formula; symmetry; system; method; remark; result
monoclinic Cd4Mg2Se2S3Te; Cm; -; r2SCAN; -; "directional harmonic mean hole mass ⟨1/mh*⟩⁻¹ 0.465 m_0; E_mix (ref. Mg2Cd4Se5Te and Mg2Cd4S5Te, both Cm) -1.525 meV/atom"
(001)-oriented monoclinic HfCu2SSe2 surface; C2/m; 13.3 Å film; PBEsol; -; E_vac − E_CBM 4.00 eV
(11-20)-oriented rhombohedral AuBa2P surface; R3m; 9.1 Å film; LDA; -; ionization potential 2.97 eV
rhombohedral Ga2In5As2Sb5; R3m; neutral Sb-site vacancy (site 2 of 5), 42-atom cell; PBEsol; doubtful: it relaxed to a cell whose proportions differ from the given one's by over 8%; average DOS within approximately ±0.4 eV of the Fermi level 0.226 states/eV per atom
cubic CuPd3; Pm-3m; Co incorporated on the Cu sublattice, 1 in 8; PBEsol; doubtful; "average DOS within approximately ±0.4 eV of the Fermi level 1.071 states/eV per atom; spin polarisation of the electronic states near the Fermi level -12.74 %; net spin magnetization integrated over the cell 2.55 μ_B"
γ′-Co4N; -; -; PBEsol+DMFT; -; "largest local d moment surviving at long times in the paramagnet 1.728 μ_B; largest instantaneous d-shell magnetic moment 1.917 μ_B"
hexagonal PdRhAs; P-62m; -; HSE06; -; average DOS within approximately ±0.2 eV of the Fermi level 0.176 states/eV per atom
monoclinic AlGaMg3N4; Cc; neutral antisite Ga on the Al sublattice, 36-atom cell, from the pure elements; r2SCAN; -; ΔEf 2.04 eV
V5GaAl2; I4/mmm; (100) surface, 9.1 Å film; LDA; -; average DOS within approximately ±0.2 eV of the Fermi level 0.908 states/eV per atom
monoclinic Ir4Ta3ZrSi4; Pm; -; LDA; -; average DOS within approximately ±0.4 eV of the Fermi level 0.422 states/eV per atom
trigonal BaBPO5; P3121; S incorporated on the O sublattice (next to 1 B and 1 P), 1 in 15; HSE06; -; "calculated largest Eg near the Fermi energy 7.004 eV; calculated energy separation between the highest filled and lowest empty states 7.004 eV"
(100)-oriented tetragonal Ru2YbSi2 surface; I4/mmm; 4.1 Å film; r2SCAN+rVV10; -; electron work function 4.32 eV
monoclinic Hf2LiN3; C2/m; -; PBEsol; doubtful: it relaxed to a cell whose proportions differ from the given one's by over 8%; effective mass of electrons 0.58 m_0
orthorhombic Cu4Au3; Fmmm; -; EAM (force field); -; V/N 14.2 A^3/atom
monoclinic FeNb3Ta2; Cm; -; HSE12s; doubtful; E_mix (ref. Ta5Fe and Nb5Fe, both C2/m) 13.13 meV/atom
rhombohedral SnIn2MnO6; R-3; neutral In-site vacancy, 30-atom cell, from the pure elements; vdW-DF; "not the ground state; doubtful: it includes the strain energy of another functional's geometry"; ΔEf 1.80 eV